Calculated properties

Calculations on interstitial oxygen in amorphous indium gallium zinc oxide (In:Ga:Zn = 1:2:1) (mean over 4 sites with 2 In + 1 Ga + 1 Zn around the defect's anion) with DFT-HSE06 (remark: a learned potential made the glass; not checked against measurements; it may sooner change its charge at some sites; a lower hop is often missed) yield a lowest single-hop barrier (charge -2, the spare oxide ion moves on) of 0.74 eV.
Calculations on the reaction O-H* + Si2Cl6 → O-SiCl3* + SiHCl3 (first ligand exchange; SiCl3 = trichlorosilyl) on amorphous SiO2 with a surface OH density of 4.1 nm⁻² (1.45 nm² cell) with transition-state theory on HSE06-D3(BJ)//r²SCAN+rVV10 with a ωB97M-V cluster correction (remark: r2SCAN+rVV10 missed its lab check on barriers; a lower path may exist; one patch of a glass that a learned potential made) yield a log10 of the rate constant of crossing the barrier in s⁻¹ (from the adsorbed state, 300 °C) of -2.4 and a log10 of the rate constant of crossing the barrier in s⁻¹ (from the adsorbed state, 400 °C) of -0.4.
Calculations on the Re_Zr defect in ordered Hf0.5Zr0.5O2 (space group Cmmm, #65) with DD-RSH-CAM yield a zero phonon line (electron capture at charge +1) of 3.61 eV, a relaxation energy (electron capture at charge +1) of 1.17 eV, a mean phonon energy (electron capture at charge +1) of 87 meV, a lower bound on the Huang Rhys factor (electron capture at charge +1) of 13.4, a classical barrier to nonradiative capture (electron capture at charge +1) of 1.28 eV and an emission peak if radiative (electron capture at charge +1) of 2.44 eV.
With r²SCAN+rVV10, we obtain for layered hexagonal (held flat) AlN with Sr on 12.5% of the cation sites and Ge on 12.5% of the cation sites (stress-free, one quasi-random Al36Sr6Ge6N48 cell) (remark: not checked against measurements) a lattice constant a of 3.412 Å and a lattice constant c of 4.353 Å.
Calculations on a periodically ordered alloy containing 1 Ti_Ge per 16 Ge lattice sites in germanium (space group Fd-3m, #227) (neutral Ge15Ti cell of symmetry F-43m, in shear on (111) along [11-2], other stresses relaxed) with DFT-r2SCAN yield a true shear stress (at 21% shear strain) of 4.82 GPa, a true shear stress (at 24.5% shear strain) of 4.84 GPa and a true shear stress (at 26.2% shear strain) of 4.82 GPa.
With ωB97M-V/SMD//B3LYP-D4, we obtain for the aqueous cleavage of the Ge-Ge bond of Ge(OH)-Ge at a corner of a ten-atom cage cut from germanium and capped with H, as on a (111) face (a cluster model of germanium) by HF (3 further explicit waters, etchant at 1 mol/L, associative path) (remark: this method missed its lab check) an electronic energy of the reactant complex relative to the separated reactants of -39.9 kJ/mol, an electronic energy of the first transition state relative to the separated reactants (Ge-F forms) of 44.8 kJ/mol, an electronic energy of the first intermediate relative to the separated reactants (adduct) of 32.7 kJ/mol, an electronic energy of the second intermediate relative to the separated reactants (with the bond broken and a new group on the center) of 72.5 kJ/mol, an electronic energy of the third transition state relative to the separated reactants (H transfer) of 89.2 kJ/mol and an electronic energy of the product complex relative to the separated reactants of -42.7 kJ/mol.
With DFT-PBEsol, we obtain for trimolybdenum silicide (space group Pm-3n, #223) (Cr3Si-type structure, in tension along [110], other stresses relaxed) a true tensile stress (at 15% tensile strain) of 29.1 GPa and a true tensile stress (at 17.5% tensile strain) of 30.5 GPa.
Calculations on Sn on Ga's site next to interstitial H in beta-Ga2O3 (space group C2/m) (charge 0, on the Ga site with 6 O at 1.94 to 2.07 Å, atom: O with 2 Ga at 1.86 Å and 1 Sn at 2.03 Å, 2.0 Å from the defect) with PBEsol ΔSCF on r²SCAN geometries (remark: such values missed their lab check) yield a core-level O 1s binding-energy shift (relative to the same site in the perfect crystal) of 0.35 eV and a core-level O 1s binding-energy shift (relative to the mean over O's sites in the perfect crystal) of 0.46 eV.
With DD-r²SCAN, we obtain for In_Si–Ga_Si in diamond cubic silicon (net spin 0 μB at charge 0 and 1 μB at charge -1) a mass-weighted displacement ΔQ between the charge states (0/-1) of 2.21 amu^½ Å and a largest displacement of an atom between the charge states (0/-1) of 0.15 Å.
Calculations on a vacant O site near the interface of orthorhombic-phase Hf0.5Zr0.5O2(100) on amorphous Al2O3 (0.1 Å into the orthorhombic Hf0.5Zr0.5O2 from interface 2, at a site bonded to 1 Al + 1 Hf + 1 Zr, Fermi level at the VBM of orthorhombic Hf0.5Zr0.5O2, against O2 molecules) with HISS (remark: one site in one model; not checked against measurements) yield a formation energy (charge +2) of -3.22 eV, a formation energy (charge +1) of 2.10 eV and a formation energy (charge 0) of 6.84 eV.
Calculations on an H atom (neighbours In at 1.82 Å (which has 4 O), In at 1.82 Å (2 O); nearest O at 2.45 and 2.66 Å) at an O vacancy holding one H (charge -1; as H on metal; the missing O was bonded to 3 In; nearest metals In at 1.4 Å, In at 2.2 Å, In at 2.6 Å, In at 3.6 Å and Ga at 3.8 Å) in amorphous In-Ga-Zn oxide (In:Ga:Zn = 4:1:1) with LAK on r²SCAN geometries (remark: such values missed their lab check, which had only other elements; a learned potential made the glass; metals trap two of the electrons, and in HSE06 such forms are almost never as stable as charge +1; includes a lasting rearrangement of the glass) yield a quadrupole coupling C_Q of ²H of 0.084 MHz and a field-gradient asymmetry η of 0.17.
With DFT-r2SCAN, we obtain for an O atom (neighbours Ga at 1.90 Å (which has 3 O), Ga at 1.92 Å (4 O), Ga at 1.95 Å (5 O); 6.61 Å from the defect) at an O vacancy (charge +1; the missing O was bonded to 4 Ga; nearest metals Ga at 1.8 Å, Ga at 2.0 Å, Ga at 2.2 Å, Ga at 2.4 Å and Ga at 3.0 Å) in amorphous oxide of Ga and Zn in the atomic ratio 5:1 (remark: a learned potential made the glass; this form is never the stable one in HSE06) a net s spin on the atom (in its PAW sphere) of 0.010 electrons and a net p spin on the atom (in its PAW sphere) of 0.059 electrons.